## AsSb₃Se₂Te₄ in R3m
DFT-LDA results
volume: 28.1 Å³ per atom

## ordered Sn₀.₆₂₅Si₀.₃₇₅ in P4̄3m
DFT (PBE) results
Vickers hardness HV from an empirical formula: 4.474 GPa
speed of sound (longitudinal, polycrystalline): 4.328 km/s
aggregate shear-wave velocity VS: 2.514 km/s
Debye characteristic temperature from elastic data: 267.2 K

## Ge₃C in P4̄m2
DFT (PBEsol) results
remark: doubtful: it includes the strain energy of another functional's geometry
E_form: 0.54 eV atom⁻¹

## AuCuIn₂O₄ in C2/m, -1.6% uniaxial strain along [100]
DFT (PBEsol) results
remark: doubtful: the gap is so narrow that the bands may be inverted
average electron effective mass: 0.61 m_e

## Sr₂ScNbO₆ in Amm2
DFT (PBEsol) results
volume: 13.3 Å³ per atom

## Al₃Sb₂Bi in I4̄m2
DFT-LDA results
volume: 29.2 Å³ per atom

## CdBe₄S₅ in R3m
DFT (PBEsol) results
remark: without LO-TO splitting
highest Γ-point phonon frequency: 648 cm-1

## Mn₃RhN in Pm3̄m, at 6 GPa
DFT-LDA results
lowest zone-center optical phonon frequency (negative if imaginary): -122.0 cm-1

## BaPbO₂ in R3̄m
r2SCAN+rVV10 results
E_form: -1.62 eV atom⁻¹

## HfSiTe, free-standing 2D crystal, +1% biaxial strain in its plane
r2SCAN meta-GGA results
average nearest-neighbor distance ⟨dNN⟩: 2.777 Å
thickness d from the bottommost to the topmost atom: 6.911 Å
shortest bond length from Hf to its first coordination sphere: 2.782 Å
distance from Hf to its farthest first-shell neighbor: 2.944 Å

## CdHgSSe in P3m1, -1.6% uniaxial strain along [0001]
MACE-MPA-0 (machine-learned potential) results
remark: without LO-TO splitting
highest Γ-point phonon frequency: 240 cm-1

## Cd₃PbS₄ in Pm3̄m
DFT (PBEsol) results
E_form: -0.50 eV atom⁻¹

## zinc-blende AlN, +2% uniaxial strain along [001]
DFT (PBE) results
energy difference ΔE with respect to the unstrained lattice: 2.447 meV/atom
stress along the uniaxial loading direction (positive for tension): 3.848 GPa

## TlYS₂ in R3̄m, on the lattice of TlBiS2
DFT (PBEsol) results
remark: without LO-TO splitting
highest Γ-point phonon frequency: 251 cm-1

## Rb₂CsScF₆ in I4/m
SevenNet-l3i5 (machine-learned potential) results
volume: 21.6 Å³ per atom

## wurtzite CdS in P63mc
DFT (PBE) results
remark: doubtful
relative permittivity εr (electronic contribution, averaged over directions): 6.107
mean long-wavelength refractive index: 2.471
experiment: electronic permittivity 5.3 (hexagonal, 298 K), refractive index 2.5 (visible spectrum)

## HfVS4 in P-3m1, +1% biaxial strain in the (0001) plane
DFT (PBE) results
calculated band gap: 0.00 eV

## Ca₂VSeO₆ in I4/m
PBE+U results
net magnetization: 0.00 μB/atom

## Ti₂V₂Si₃Ge in Pm, -2% uniaxial strain along [010]
DFT (PBE) results
volume: 14.3 Å³ per atom

## NbPtSi2 in Pmmm
DFT-LDA results
calculated band gap: 0.00 eV

## In₂SSe₂ in P3m1
PBE+D3(BJ) results
lattice parameter a: 3.912 Å
unit-cell parameter c: 9.242 Å
volumetric mass density: 5.689 g/cm³
average nearest-neighbor distance ⟨dNN⟩: 2.663 Å
shortest bond length from In to its first coordination sphere: 2.551 Å
distance from In to its farthest first-shell neighbor: 2.934 Å

## Hf₂SnSe₆ in Immm, at 4 GPa
DFT (PBE) results
lattice parameter a: 4.835 Å
b-axis lattice constant: 6.720 Å
unit-cell parameter c: 12.87 Å
volumetric mass density: 7.538 g/cm³
average nearest-neighbor distance ⟨dNN⟩: 2.751 Å
shortest bond length from Se to its first coordination sphere: 2.674 Å

## andalusite (Al₂SiO₅)
DFT (PBEsol) results
average electron effective mass: 0.44 m_e

## Sr₂SnTiO₆ in P4/mmm, started as P4mm
r2SCAN+rVV10 results
remark: doubtful: it includes the strain energy of another functional's geometry
total-energy difference E − E_P4/mmm: -0.03 meV/atom

## Mn in Im-3m
DFT-LDA results
remark: not the ground state
net magnetization: 0.65 μB/atom

## Ru, -0.5% biaxial strain in the (0001) plane
DFT-LDA results
D(E) averaged from about 0.2 eV below to about 0.2 eV above EF: 0.758 states/eV per atom
average Fermi velocity: 7.105 10⁵ m/s

## Al4P3As in R3m, +2.25% shear strain between [1-100] and [0001]
DFT (PBE) results
remark: without LO-TO splitting
highest Γ-point phonon frequency: 447 cm-1

## SbAl₃PAs₃ in Pm
DFT (PBEsol) results
remark: doubtful
Voigt–Reuss–Hill shear modulus: 23.95 GPa
aggregate Young's modulus Y (VRH): 62.32 GPa
VRH Poisson's ratio: 0.301
speed of sound (longitudinal, polycrystalline): 4.536 km/s
aggregate shear-wave velocity VS: 2.421 km/s
Debye characteristic temperature from elastic data: 282.0 K

## stannite-type Cu₂ZnSiSe₄
DFT-LDA results
average electron effective mass: 0.07 m_e

## PdAuSn₄Sb₄ in C222, +1.2% uniaxial strain along [010]
DFT (PBEsol) results
remark: doubtful
D(E) averaged from about 0.2 eV below to about 0.2 eV above EF: 0.494 states/eV per atom
energy difference ΔE with respect to the unstrained lattice: 0.838 meV/atom

## Cd2Mg3S3Se2 in R3m
DFT (PBEsol) results
volume: 24.8 Å³ per atom

## ordered Sn₀.₅Si₀.₅O₂ in P2₁, +1% biaxial strain in the (001) plane
DFT (PBE) results
energy difference ΔE with respect to the unstrained lattice: 0.434 meV/atom
avg. in-plane stress (+ = tension): 0.313 GPa